Calculated properties

bare molybdenum(110), tris(tert-butoxy)(hydroxy)silane adsorbed on a full inhibitor layer of aniline (bound by aniline → C6H6N* + ½ H2; 2.6 per nm²), less one molecule per cell,, in-plane cell area 1.54 nm² by r2SCAN+rVV10 -> d_min(O_molecule–H_inhibitor) 2.20 Å, Si height of the precursor above the pristine layer's top heavy atom 1.8 Å, Q_Bader(adsorbate) -0.15 e